Formula; Symmetry; System; Theory; Remark; Result
SnSi2O6; C2; -; r²SCAN; -; "Si–neighbour distance averaged over the 4 closest atoms 1.622 angstrom; Sn–neighbour distance averaged over the 4 closest atoms 1.931 angstrom"
AlSF; P3m1; -; r2SCAN+D3(BJ); -; atomic volume 19 Å³/atom
Ca4NAsTe; Cmcm; -; SOGGA11; doubtful: it includes the strain energy of another functional's geometry; formation enthalpy -1.2 eV/atom
WFe2Ni; P4/mmm; at 2.5 GPa; PET-OMat-S (machine-learned potential); without LO-TO splitting; ω_max(Γ) 277 cm-1
NiCaBa; P21/m; -; HSE; -; formation enthalpy 0.0 eV/atom
B5N2P2As; Imm2; -; r²SCAN; -; "density 3.811 g/cm3; mean nearest-neighbour (NN) spacing 1.813 angstrom; length of lattice vector a 3.003 angstrom; b lattice parameter 3.012 angstrom; c lattice constant 21.09 angstrom; B-site bond distance averaged over the first neighbor shell 1.828 angstrom"
ordered ZnS0.5Se0.25Te0.25; Pm; -; GGA-PBEsol; -; K0 66 GPa
TiSiC2; R3m; -; r²SCAN; -; formation enthalpy -0.2 eV/atom